Simulation summary

DFT (PBEsol) predicts that the (101̄0) facet of Mg₃La₃AuIn₂ intermetallic [P6̄2m] (6.6 Å thick film) has a surface energy of 1.09 J/m2. r2SCAN+SOC predicts that the (101̄0) facet of Pt₅Al intermetallic [P6̄2m] (12.4 Å thick film) (remark: doubtful: it includes the strain energy of another functional's geometry) has a surface energy of 2.01 J/m2. r2SCAN meta-GGA predicts that the (001) facet of molybdenum gallium oxide (MoGaO₃) [C2/c] (7.8 Å thick film) (remark: not the ground state; doubtful) has a surface energy of 1.10 J/m2. r2SCAN+SOC predicts that the (0001) facet of RhPt₃Pd₃ intermetallic [R3̄] (9.0 Å thick film) (remark: doubtful: it includes the strain energy of another functional's geometry) has a surface energy of 1.69 J/m2. DFT (PBEsol) predicts that the (010) facet of calcium yttrium copper telluride (CaYCuTe₃) [P2₁/m] (4.2 Å thick film) has a surface energy of 0.49 J/m2. r2SCAN meta-GGA gives the (112̄0) facet of cesium lead thallium chloride (CsPbTlCl₆) [P312] (7.2 Å thick film) a surface energy of 0.09 J/m2. r2SCAN meta-GGA gives a (010)-oriented ordered CdS₀.₂₅Se₀.₇₅ surface [C2/m] (9.8 Å thick film) a surface energy of 0.68 J/m2. PET-OMAD-S (machine-learned potential) predicts that the (001) surface of Ag2Zn8Ga [C2/m] (6.3 Å film) has a surface energy of 1.12 J/m2.